Ti3CN2 (space group P-1), arsenic dopant on a nitrogen site (site 3 of 3), 1 in every 12 substituted; PET-MAD-S 1.6 (machine-learned potential); substitutional energy: 4.84 eV
WAl2 (space group Cmmm), (100) surface plane, 5.5 Å thin film; DFT-LDA; average nearest-neighbor distance: 2.656 Å; slab thickness d between the centres of the outermost atoms: 4.113 Å; shortest nearest-neighbor distance: 2.535 Å
rutile CoF2, copper dopant on a cobalt site, (001)-oriented, in-plane biaxial strain of -1.6%, 1 of 8 sites doped; r2SCAN meta-GGA (remark: doubtful: it includes the strain energy of another functional's geometry); substitutional energy: 1.31 eV
NbMoN2 (space group P-6m2); DFT (PBEsol); cell length a: 2.930 Å; c-axis lattice parameter: 5.441 Å; D_calc: 8.900 g/cm^3; average nearest-neighbor distance: 2.162 Å; shortest nearest-neighbor distance: 2.154 Å
NiAsP (space group Pca21), (010) surface, 16.7 Å film; DFT (PBEsol) (remark: doubtful); N(E) within ~0.2 eV of EF: 0.165 states/eV per atom
ordered In0.5Al0.5As0.25P0.25Sb0.5 (space group Pm); DFT (PBE); ΔE_mix vs. R3m InAlAsSb and R3m InAlPSb: 1.578 meV atom⁻¹
NaNCO (space group R3m), (11-20) surface plane, 3.5 Å thin film; HSE06@PBE; E_vac − E_CBM: 1.41 eV
CoNiSi4 (space group P4/mmm), with -1% equibiaxial strain applied parallel to (001); DFT (PBEsol); cell length a: 3.733 Å; c-axis lattice parameter: 5.398 Å
TaNbWC3 (space group I4mm), neutral Ta-on-Nb antisite, 30-atom cell; DFT (PBEsol); N(E) within ~0.4 eV of EF: 0.345 states/eV per atom
AuSn2 (space group Fm-3m), (111) surface, 15.3 Å film; DFT (PBE) (remark: doubtful); N(E) within ~0.2 eV of EF: 0.530 states/eV per atom
NbV2MoO6 (space group R3), zirconium dopant on a niobium site, 1 in every 4 substituted; DFT (PBEsol) (remark: doubtful); total spin magnetic moment of the cell: 10.93 μ_B; largest on-site spin moment: 1.681 μ_B
ordered GaAs0.25P0.25Sb0.5 (space group Pm), selenium dopant on a phosphorus site, 1 in every 4 substituted; DFT-LDA (remark: doubtful: it includes the strain energy of another functional's geometry); substitutional energy: 0.26 eV